Task: estimate the r2SCAN result for Tm$_{2}$RuZn$_{3}$ (space group R$\bar{3}$m, No. 166) (remark: 4f moments left out).
Answer: magnetization M 0.0 μB/atom